DFT results

## tetragonal Al5LaO12Y2 [I4_1/acd]
r²SCAN results
shear modulus: 106 GPa
Young's modulus of elasticity: 265 GPa

## orthorhombic Hf9Si10V11 [Pmm2]
r²SCAN results
shear modulus: 71 GPa
Young's modulus of elasticity: 188 GPa

## orthorhombic Ge24Ta11Tc [C222]
r²SCAN results
shear modulus: 118 GPa
Young's modulus of elasticity: 285 GPa

## ScIrZn [Cmcm]
r²SCAN results
shear modulus: 55 GPa
Young's modulus of elasticity: 145 GPa

## Ir15Ga16 [Cmmm]
r²SCAN results
shear modulus: 81 GPa
Young's modulus of elasticity: 217 GPa

## orthorhombic AsSc5Se4 [Immm]
r²SCAN results
shear modulus: 49 GPa
Young's modulus of elasticity: 124 GPa

## trigonal Ge3Si [P3m1]
r2SCAN+rVV10 results
shear modulus: 60 GPa
Young's modulus of elasticity: 143 GPa

## tetragonal Mg2Pt3Sc2 [I4/mmm]
r²SCAN results
shear modulus: 47 GPa
Young's modulus of elasticity: 124 GPa